Q: What does optB88-vdW//rev-vdW-DF2 give for the reaction Rh(cod)(Cp)* → Rh(cyclo[CCH2CH2CHCHCH2CH2CH])(Cp)* + H* on Rh(100) (cod: 1,5-cyclooctadiene) (remark: this method puts whole depositions too far uphill; an adsorbate's ring lies on the surface, and has nearly left its metal)?
A: The reaction energy E_rxn, non-interacting separate adsorbates is -1.94 eV.

Q: What does GGA-PBEsol give for Si diffusion along the (21-31) twin boundary in hcp Ru (remark: the same calculation in r2SCAN missed its lab check)?
A: The Arrhenius activation energy for diffusion along [-12-1-3], including any point-defect formation term is 2.21 eV, the activation energy including any defect formation (in the plane, perpendicular to [-12-1-3]) is 2.67 eV, the activation energy in the easiest direction minus the bulk value is -2.41 eV and the difference between grain-boundary and bulk activation energies plus segregation energy (lowest-barrier direction) is -3.57 eV.

Task: estimate the HSE06-D3(BJ)//r2SCAN+rVV10 with a ωB97M-V cluster correction result for the etch step (*Ge)2(*GeH)Si(OH) + HF(g) → (*Ge)2SiF(OH) + *GeH2 (HF breaking the Si-Ge dimer bond) on OH/H-terminated Si₀.₅Ge₀.₅(100) (OH on Si and H on Ge in each dimer, alternating sides of the row) (attack on the 2.46 Å bond of the Si with pre-reaction bonds to O (1.66 Å) and Ge (2.39, 2.39, 2.46 Å), in a cell of 1.22 nm²) (remark: r2SCAN+rVV10 missed its lab check on barriers; one random arrangement of the alloy).
Answer: activation energy E_a with respect to the adsorbed reactant state 1.74 eV, transition-state energy relative to the separated reactants 1.13 eV and reverse activation energy 2.61 eV

Task: estimate the r2SCAN+rVV10//rev-vdW-DF2 result for the reaction Mo(PF₃)₆* → Mo(PF₃)₅* + PF₃* on Si-terminated tetragonal MoSi₂(112) precovered with 1.2 N(CH₃)₂ per nm² (surface cell area 1.65 nm²) (remark: the same calculation in rev-vdW-DF2 missed its lab check on clean surfaces' barriers).
Answer: activation barrier relative to the adsorbed reactant 1.48 eV, transition-state energy relative to the gas-phase reactant 0.74 eV and change in transition-state energy from the clean surface, with both energies relative to the gas -0.09 eV

Task: estimate the r2SCAN+rVV10//rev-vdW-DF2 result for the reaction Ir(MeCp)(cod)* → Ir(cod)* + (MeCp)* on Ir(211) precovered with 5.5 H per nm² (1.82 nm² cell, cod: 1,5-cyclooctadiene) (remark: the same calculation in rev-vdW-DF2 missed its lab check on clean surfaces' barriers; any barrier to entering the layer is left out; the top lies below the separated reactants or products).
Answer: transition-state energy relative to the gas-phase reactant -3.72 eV

Q: What does HSE06 give for O interstitial near the m-HfO₂(001)/a-SiO₂ interface (5.1 Å into the monoclinic HfO2 from interface 2, bonded to 3 Hf + 1 O at charge +2, bonded to 3 Hf at charge -2) (remark: one site in one model; the defect moves or rebonds away from this site; not converged with the cell's size; this method missed its lab check)?
A: The U_eff (q = +1) is -0.47 eV.

Task: estimate the HISS result for a rhodium dopant on a titanium site in rutile titanium dioxide (#136) (net moment 2 μB in the +1 state and 1 μB in the 0 state, metastable atomic configuration in the +1 and 0 states) (remark: depends on the cell's size; the host also self-traps holes; such values missed their lab check).
Answer: vertical optical emission energy, defect to valence band, charge 0 before capture 0.18 eV and Franck-Condon photoionization energy for hole release from charge +1 1.84 eV

Task: estimate the r2SCAN with a full core hole result for an O atom (of a hydroxyl; neighbours Ga at 2.04 Å (which has 5 O), In at 2.26 Å (5 O), In at 2.42 Å (6 O); H at 0.976 Å; 0.98 Å from the defect) at interstitial H (charge +1; as a hydroxyl; nearest metals Ga at 2.5 Å, In at 2.8 Å, In at 2.9 Å, In at 3.0 Å and In at 3.0 Å) in InGaZnO₄ in a low-density amorphous state at 4.75 g/cm³ (1 eV broadening applied, energy calibrant: measured ZnO peak) (remark: not checked against measurements; a learned potential made the glass; includes a lasting rearrangement of the glass).
Answer: O K-edge absorption cross section at the 1st of 2 peaks 1.84 Mb and O K-edge absorption cross section at the 2nd of 2 peaks 0.52 Mb

Q: What does RPBE//r2SCAN+rVV10 give for the reaction O-Sb(OEt)2* + Se(SiMe3)2 → O-Sb(OEt)(Se(SiMe3))* + SiMe3(OEt) (ligand swap with a co-reactant; following O-H* + Sb(OEt)3 → O-Sb(OEt)2* + EtOH; the grafted Sb is bonded to one O of the surface) on α-cristobalite SiO2(101) with 4.9 single silanols per nm² (1.63 nm² cell) (remark: not checked against measurements)?
A: The energy barrier measured from the adsorbed state is 1.22 eV, the transition-state energy relative to the separated reactants is 1.48 eV and the E_b,rev referenced to the adsorbed products is 0.75 eV.

Task: estimate the HSE06 ΔSCF on r2SCAN+rVV10 geometries result for a C atom (in C6H18N3Ti; bonded to 3 H and N; one of 6 alike) of the adsorbed product of the step Ti(NMe2)4 → Ti(NMe2)3* + NMe2* on bare Ge(100), with buckled dimers (p(2×2)) (coverage 0.78 per nm²) (remark: its lab check passed, but had no case like this; the product may have lower forms).
Answer: C 1s binding energy (referenced to the vacuum level of the adsorbate-free surface, calibrated to one measured line) 290.63 eV

Q: What does r2SCAN+rVV10//rev-vdW-DF2 give for the reaction RuHCl3* → RuCl3* + H* on Al/Ru-terminated RuAl(110) (remark: this method puts whole depositions too far uphill; the slab's lower magnetic state isn't used)?
A: The reaction energy E_rxn, non-interacting separate adsorbates is 0.03 eV.

Q: What does B3LYP-D4/C-PCM give for the first transition state in the aqueous oxidation of the Si-Ge bond of Si(OH)2-Ge on an edge of a ten-atom cage cut from silicon and capped with H, as on a (100) face, with Si elsewhere (a cluster model of SiGe) by H2O2 (3 further explicit waters, etchant at 1 mol/L, multistep oxidation; at this point: Si-O forms and H transfer)?
A: The Si–Ge(leaving group) distance is 2.488 angstrom, the magnitude of the imaginary vibrational frequency is 571 cm⁻¹, the d(Si–O) of the forming bond is 2.006 angstrom and the ∠(forming bond, bond to LG) is 177 °.

Task: estimate the DD-PBE0 on HSE06 geometries result for Be on In's site in bixbyite In2O3 (Ia-3) (charge 0, spin 1/2, on the In site with 6 O at a mean 2.19 Å, about C1 symmetry, nucleus: In with 6 O at 2.18 to 2.20 Å, 3.7 Å from the atom with the most spin) (remark: a lower, rearranged state exists).
Answer: indium-115 quadrupole coupling constant eQV_zz/h 151 MHz and site spin magnetisation (Voronoi-cell integration) -0.001 electrons

Task: estimate the r2SCAN with HSE06 band edges result for a rhodium dopant on an aluminum site in Ga₃AlP₄ (gallium aluminum phosphide) (#215) (ordered alloy) (remark: less sure for a partly filled d or f shell; a charge may not be stable; a lower state may be missing).
Answer: transition level ε(2+/+) measured from the VBM 0.21 eV and transition level ε(2+/+) measured down from the CBM 2.07 eV

Task: estimate the r²SCAN result for interstitial H near the interface of Al2O3 on In-terminated InAs(001) (7.1 Å into the InAs from interface 1, the upper cation-terminated (001) face of InAs against Al2O3, bonded to 1 As at charge +1, bonded to 1 In at charge -1) (remark: one site in one model; its depth differs with its charge; the same calculation in HSE06 missed its lab check).
Answer: U_eff (q = 0) -0.81 eV

Q: What does PBEsol on rescaled r2SCAN geometries give for a suspended (110)-oriented film, 0.44 nm in thickness, of Os₂Al₃ intermetallic (#139) (2-layer slab at 300 K, current in the [1-1-1] direction) (remark: not checked against measurements)?
A: The Sharvin conductance per unit width is 2.60 G₀/nm, the ballistic conductance normalised to cross-sectional area is 0.458 ×10¹⁵ S/m², the (G_bal/A)/(G_bal/A)_bulk is 1.48 and the CRTA conductivity divided by the bulk value at identical τ is 1.10.

Task: estimate the r²SCAN result for a selenium dopant on an arsenic site adjacent to hydrogen in an interstitial position in cubic gallium arsenide (charge 0, C3v symmetry, atom: the defect's H, with 1 Ga as neighbours).
Answer: on-site force constant along the stiffest axis (all other atoms fixed) 10.8 eV/Å², self-force constant along the middle principal axis with the rest of the lattice frozen 2.09 eV/Å², lowest eigenvalue of the single-atom Hessian (all other atoms frozen) 2.07 eV/Å² and harmonic ZPE(H) − ZPE(D) 58 meV

Task: estimate the r2SCAN with HSE06 band edges result for a palladium dopant on a silicon site in zircon-type ZrSiO₄ (under the most favourable growth conditions for the dopant, Δμ_Pd = -0.08 eV and Δμ_Si = -7.11 eV relative to the elemental phases) (remark: not converged with the cell's size; not checked against measurements).
Answer: formation energy (charge +2, Fermi level at VBM) 2.44 eV, formation energy (charge +1, Fermi level at VBM) 2.82 eV, formation energy (charge 0, Fermi level at VBM) 4.25 eV, formation energy (charge -1, Fermi level at VBM) 6.63 eV, formation energy (charge -2, Fermi level at VBM) 10.28 eV and formation energy (charge -3, Fermi level at VBM) 15.15 eV

Q: What does HSE06 on r2SCAN+rVV10 geometries give for polar orthorhombic (Pca21) ZrO2 ((101) film at -2% biaxial strain) (remark: not checked against measurements)?
A: The calculated energy band gap is 5.5 eV.

Task: estimate the r²SCAN result for interfacial Ge in the Mo(110)/Ti-TiN(111) coincidence interface (Ti-terminated TiN) (minimum-energy site, areal solute density 1/0.98 nm⁻², commensurate 14:13 surface cells, θ = 0.8°, ε(TiN) = 0.2%, -2.7%) (remark: an idealized interface, with no sites tried inside the TiN).
Answer: shortest Ge-Ti distance from the solute 2.70 angstrom, shortest Ge-Mo distance from the solute 2.71 angstrom, Bader charge of the Ge solute -0.90 e, local magnetic moment of the Ge solute from Hirshfeld analysis 0.00 μB and Voronoi cell volume of the Ge solute 16.3 Å^3

Q: What does DD-r2SCAN give for a tungsten dopant on a hafnium site adjacent to hydrogen in an interstitial position in monoclinic hafnium oxide (#14) (total spin moment of 0 μB in the +3 charge state and 1 μB in the +2 charge state) (remark: the pair isn't bound at some charges)?
A: The transition level ε(3+/2+) measured from the VBM is 2.94 eV and the transition level ε(3+/2+) measured down from the CBM is 3.64 eV.

Q: What does r2SCAN+rVV10 give for the band of the antisymmetric As-H stretch of AsH2 bonded to Ge (one mode per cell) at the reacting site after the step AsH3(g) → AsH2* + H* (at the two atoms of one dimer (bare Ge and bare Ge)) on Si(001)-2×1 with adsorbed H on all spectator sites (cell area 2.4 nm²) (remark: not checked against measurements; the product may have lower forms)?
A: The infrared band strength per cell for out-of-plane polarisation is 5.0 km/mol.

Task: estimate the HSE06 result for an N vacancy near the interface of Si3N4 on Si(111) (0.8 Å into the amorphous Si3N4 from interface 1, at a site bonded to 3 Si) (remark: one site in one model; one charge is only metastable; this method missed its lab check; includes rebonding).
Answer: mass-weighted structural difference between the equilibrium geometries in charge states +1 and -1 7.1 amu^½ Å

Task: estimate the RPBE on rescaled rev-vdW-DF2 geometries result for one germanium atom incorporated on the silicon sublattice of ScSi at 2.1 Å below the scandium-terminated (010) face (axes labelled so that c < a < b) (remark: the same calculation in rev-vdW-DF2 missed its lab check on pure metals; run without spin, though it may be magnetic).
Answer: E_f(Ge_Si) with respect to solid Ge and Si 0.08 eV

Q: What does r2SCAN ΔSCF give for interstitial Ir in wurtzite GaN (P63mc) (charge -1, atom: N with 3 Ga at 1.85 to 1.95 Å and 1 Ir at 2.10 Å, 2.1 Å from the defect) (remark: such values missed their lab check)?
A: The N 1s core-level shift relative to the perfect crystal is -1.43 eV, the initial-state contribution to the N 1s core-level shift relative to the perfect crystal is -1.20 eV and the screening contribution to the N 1s binding-energy shift with respect to the pristine crystal is -0.23 eV.

Task: estimate the r²SCAN result for cleavage fracture on (10-10) planes in Zr (zirconium) (#194) (interlayer spacing 1.87 Å at the cleavage plane) (remark: not checked against measurements; r2SCAN probably overstates the clean faces' magnetism).
Answer: relaxed W_sep (1×1 cell, total for the two surfaces) 3.57 J m-2, ideal work of separation W_sep to create two unrelaxed surfaces 3.62 J m-2, maximum traction under rigid separation 17.6 GPa, opening displacement at peak traction 0.8 angstrom and unrelaxed work of separation per bond broken 0.63 eV

Q: What does r²SCAN give for Os (P63/mmc) (in shear on (0001) along [2-1-10], other stresses relaxed)?
A: The ΔV/V_0 at shear strain γ = 1.4% is 0.0 %, the ΔV/V_0 at shear strain γ = 3.5% is 0.1 % and the ΔV/V_0 at shear strain γ = 7% is 0.3 %.

Q: What does GGA-PBEsol give for Mg,W-codoped polar orthorhombic ZrO₂ (Pca2₁) with 6.25% Mg and 6.25% W on the cation sites (no applied stress, random alloy modelled by one Zr₂₈Mg₂W₂O₆₄ SQS, single-domain, axis convention: 1 the longest axis, 3 parallel to P on the fluorite-referenced branch) (remark: not checked against measurements)?
A: The second-order elastic constant C44 is 76 GPa, the second-order elastic constant C55 is 74 GPa and the second-order elastic constant C66 is 107 GPa.

Q: What does HSE06 ΔSCF on r2SCAN geometries give for an O atom (of a hydroxyl; neighbours Ga at 1.94 Å (which has 3 O), Zn at 2.10 Å (4 O), Zn at 2.12 Å (4 O); H at 0.971 Å; 0.97 Å from the defect) at interstitial H (charge -1; as a hydroxyl; nearest metals Ga at 2.4 Å, Zn at 2.5 Å, Ga at 2.7 Å, Zn at 2.8 Å and Ga at 2.9 Å) in amorphous Ga-Zn-O with Ga:Zn = 2:1 (remark: a learned potential made the glass; metals trap two of the electrons; includes a lasting rearrangement of the glass; without the cell's charged background, about 0.2 eV higher per unit of positive charge)?
A: The E_B(O 1s) − ⟨E_B(O 1s, defect-free film)⟩ is 1.28 eV.

Q: What does HSE06 on r2SCAN geometries give for an O atom (bonded to 3 Ga; 3.82 Å from the defect) at an O vacancy holding two H (charge 0; as two H on metals; the missing O was bonded to 3 Ga; nearest metals Ga at 1.8 Å, Ga at 1.9 Å, Ga at 2.0 Å, Ga at 2.8 Å and Ga at 3.2 Å) in non-crystalline Ga₂O₃ (remark: such values missed their lab check; a learned potential made the glass)?
A: The nuclear quadrupole coupling constant C_Q of ¹⁷O is 6.14 MHz.

Task: estimate the r2SCAN on PBEsol geometries result for antisite disorder in Nb3Al (Pm-3n) (long-range order parameter 0.00, where 1 is ordered and 0 random).
Answer: density of states at the Fermi level 0.81 states/(eV atom) and excess energy per atom over the defect-free crystal 0.143 eV/atom

Q: What does rev-vdW-DF2 give for decomposition of adsorbed WO(C₂H₄)Cl₃ to adsorbed WOCl₃ and adsorbed C₂H₄ on the W(110) surface (remark: this method puts whole depositions too far uphill)?
A: The reaction energy E_rxn, non-interacting separate adsorbates is -0.81 eV.